DFT results

HSE06 ΔSCF on r2SCAN+rVV10 geometries run on clean amorphous InGaZnO4, Zn atom (bonded to 2 C, and to O and Zn of the surface) of intact adsorbed ZnEt2, surface coverage 0.86 nm⁻² (remark: not checked against measurements; one small patch, and a learned potential made the glass; at best metastable, as a reacted form is lower) finished: core-level Zn 2p3/2 binding-energy shift (relative to Zn bonded to 2 C in gaseous ZnEt2) = -0.37 eV
r2SCAN+rVV10 run on a free-standing (001) film of 2 cation layers cut from polar orthorhombic (Pca21) HfO2, polar axis c, with 2 H2O taken up on each face and 1 × (H⁺ taken off on the positive face and H⁺ added on the negative face) per 26 Å² cell (remark: not checked against measurements) finished: effective CN in cation plane 1, counted from the surface toward which the polarization points = 6.8, effective CN in cation plane 2, counted from the surface toward which the polarization points = 6.8
transition-state theory on ωB97M-V//r2SCAN+rVV10 run on amorphous SiO2 with 4.1 OH per nm², reaction O-[C3H9Si]* + TaCl5 → O-TaCl4* + [C3H9Si]Cl at a full inhibitor layer of (dimethylamino)trimethylsilane (bound by SiMe3(NMe2) + H* → SiC3H9* + C2H7N; 2.8 per nm²), less one molecule per cell,, 1.45 nm² cell, gas at 10 Pa (remark: not checked against measurements; one patch of a glass that a learned potential made; the slab has a lower form; with estimated vibrations) finished: common logarithm of the net per-site reaction rate in s⁻¹ at 250 °C, competition from other reactions ignored = -7.2, common logarithm of the net per-site reaction rate in s⁻¹ at 400 °C, competition from other reactions ignored = -5.7, common logarithm of the net per-site reaction rate in s⁻¹ at 550 °C, competition from other reactions ignored = -4.8
transition-state theory on optB88-vdW//r2SCAN+rVV10 run on bare (0001) face of ruthenium, diethyl sulfide adsorbed, 10 Pa gas pressure, 1.01 nm² cell (remark: not checked against measurements) finished: base-10 logarithm of the equilibrium fractional coverage of the intact adsorbate at 250 °C, without reactions = 0.0